Formula & Space group & Method & Theoretical band gap [eV] \\
\hline
Li8NbO6 & P-1 & HSE06 & 1.95 \\